Computed values

- hexagonal WC: LDA (VWN) mean density of states in a window of roughly ±0.2 eV centred on E_F 0.152 states/eV per atom, ⟨v_F⟩ 5.350 10⁵ m/s
- AuRhSe2 (space group R-3m, #166): PET-OMat-S (machine-learned potential) ΔE_f -0.3 eV/atom
- TaVN (space group P-3m1, #164): rVV10 mean density of states in a window of roughly ±0.2 eV centred on E_F 0.639 states/eV per atom
- SrInAlTe4 (space group P4/nbm, #125), in the BaInAlTe4 lattice: HSE computed minimum vertical band gap 1.713 eV
- KCN (space group Pmmn, #59): revPBE0 computed minimum vertical band gap 8.091 eV
- In3N2P (space group P3m1, #156): r2SCAN+D4 mean density of states in a window of roughly ±0.4 eV centred on E_F 0.063 states/eV per atom
- NaSr2SbO (space group P4/mmm, #123): TASK reciprocal of the direction-averaged inverse hole effective mass 0.250 m_0
- YInW2O8 (space group P-3m1): GGA-PBEsol Debye temperature from elastic wave velocities 192.3 K
- CsKSeS (space group P3m1, #156): MACE-MPA-0 (machine-learned potential) (remark: without LO-TO splitting) highest Γ-point phonon frequency 357 1/cm
- In2AgZn (space group P4mm, #99): vdW-DF2 (remark: doubtful) ⟨v_F⟩ 8.322 10⁵ m/s
- Sc2Si2O7 (space group P21/c): r²SCAN ΔE_f -3.4 eV/atom
- WRu2Pt (space group P4/mmm, #123): BEEF-vdW volume per atom 15 Å³ per atom
- Zn5S2Se2Te (space group R3m, #160): r2SCAN+D3(BJ) computed bandgap 0.8 eV
- MgInBi (space group F-43m): WC softest optical mode frequency at q = 0 (negative if unstable) 65.48 1/cm
- MgZn2S3 (space group I-4m2, #119), shear strain of +2.25% between the [001] and [110] directions: GGA-PBEsol computed minimum vertical band gap 2.327 eV
- Mg2Cd3STe4 (space group R3m, #160): r²SCAN CBM effective mass 0.15 m_0
- PbCdSnSe3 (space group P3m1, #156): HSE ΔE_f -0.5 eV/atom
- Ba2NaAuO4 (space group P4/mmm, #123): SevenNet-l3i5 (machine-learned potential) K_0 68 GPa
- LaSc2In2N5 (space group C2/m, #12), in the YSc2In2N5 lattice: HSE computed minimum vertical band gap 2.401 eV
- Sc3Mo (space group Immm, #71): LDA (VWN) mean density of states in a window of roughly ±0.2 eV centred on E_F 1.216 states/eV per atom, ⟨v_F⟩ 2.195 10⁵ m/s
- Ti4Ag3Hg (space group I4/mmm): GGA-PBEsol softest optical mode frequency at q = 0 (negative if unstable) 84.46 1/cm
- Zn3TeS2 (space group I212121, #24): r²SCAN CBM effective mass 0.15 m_0
- TiRh2Ge2 (space group I4/mmm, #139): r²SCAN mean density of states in a window of roughly ±0.2 eV centred on E_F 0.547 states/eV per atom
- Zr3N4 (space group R-3m, #166): GGA-PBEsol ΔE_f -1.6 eV/atom
- Zr2GeC (space group R-3m, #166): HSE computed bandgap 0.0 eV
- 1T-ZrSe2 (space group P-3m1, #164): rev-vdW-DF2 computed bandgap 0.3 eV [experimental value: optical gap 1.2 eV (nominal composition, actually Se-deficient, optical measurements)]
- Lu2Ge2O7 (space group C2/m, #12): HSE softest optical mode frequency at q = 0 (negative if unstable) 63.18 1/cm
- Ag2YInI6 (space group R3, #146): LDA CBM effective mass 0.60 m_0
- CdZn2Te3 (space group Cc), +1.5% biaxial strain in the (001) plane: GGA-PBEsol volume per atom 30 Å³ per atom
- Ga2Al2As3P (space group R3m, #160): HSE computed bandgap 2.0 eV
- Ga4PSb3 (space group R3m, #160): r²SCAN volume per atom 27 Å³ per atom
- NbW4Mo (space group C2/m, #12), P = 4 GPa: GGA-PBEsol mean density of states in a window of roughly ±0.2 eV centred on E_F 0.403 states/eV per atom